| Formula | Symmetry | System | Method | IP [eV] |
|---|---|---|---|---|
| KLiZnO2 | C2/m | (110) surface, 9.4 Å film | DFT-r2SCAN | 3.9 |
| BaSrSeTe(112̄0) | R3m | 4.6 Å film | DFT-r2SCAN | 4.6 |
| Ca₂AuBi(1 1 0) | Fm3̄m | 5.3 Å film | vdW-DF2 | 3.7 |
| Rb5ClI4 | Immm | (010) surface, 10.8 Å film | DFT-HSE06 | 6.1 |